First-principles data

Formula & Case & Theory & Largest harmonic wavenumber [cm^-1] \\
\hline
[Ca(C₅H₇O₂)(H₂O)₅]⁺ in aqueous solution & pentagonal bipyramidal, singlet, ligand bound by 2 carbonyl O; ligand, in any protonation state: acetylacetonate & B3LYP-D4/C-PCM with no outer waters & 3852 \\